DFT results

According to DFT (r2SCAN), CrN (Pm-3n) has a formation energy of -0.47 eV per atom. Experimentally, CrN (Fm-3m) has a formation enthalpy of -125 kJ/mol (298 K). According to r²SCAN+rVV10, Cs2Cu2HfTe4 (C222) has a net magnetic moment of 0.00 μB per atom. According to r²SCAN+U, Na3Ni4F18 (R3, #146) (remark: the magnetic order is undecided) has a net magnetic moment of 0.12 μB per atom. According to DFT (PBE), Zr5Zn3 (P63/mcm, #193) has a density of 6.80 g/cm³, an energy above competing phases of 45 meV/atom, a cohesive energy of 4.46 eV/atom and a states at Fermi level of 1.16 per eV per atom. According to hybrid DFT (HSE06), antifluorite Cu2Se has a calculated band gap of 0.00 eV. In the lab, Cu2Se (Fm-3m) shows a band gap of 1.4 eV (cubic, indirect). At the r²SCAN+rVV10 level, Rb4Ru3Cl12 (R-3m, #166) shows a net magnetic moment of 0.00 μB per atom. According to r²SCAN+U, CaLaFeO4 (P4/nmm, #129) has a net magnetic moment of 0.00 μB per atom. At the r²SCAN+U level, BaMn(CO3)F2 (P63/m) shows a calculated band gap of 4.57 eV. At the r²SCAN+rVV10 level, Gd4BiO4Br (Pmmn) shows a density of 8.29 g/cm³, an energy above competing phases of 22 meV/atom, a cohesive energy of 6.34 eV/atom and a states at Fermi level of 0.12 per eV per atom. According to r²SCAN+U, CaMnO2 (C2/c, #15) has a density of 4.28 g/cm³ and an energy above competing phases of 22 meV/atom. At the DFT (PBE) level, NaMgSi (P4/nmm) shows a formation energy of 0.04 eV per atom. At the DFT (r2SCAN) level, Ag5Pb2O6 (P-31m, #162) shows a share of O p in the states at the Fermi level of 45 %.